Calculated properties

formula & case & functional & quadrupole coupling eQVzz/h of ²⁷Al [MHz] & net spin on the atom (in its Voronoi cell) [electrons] \\
\hline
wurtzite aluminum nitride & Zn$_{Al}$-C$_{N}$ associate, charge -1, spin 1/2, about C3v symmetry, nucleus: Al with 4 N at 1.86 to 1.90 Å, 4.89 Å from the atom with the most spin, mean of 3 alike & r2SCAN on HSE06 geometries & -1.62 & 0.004 \\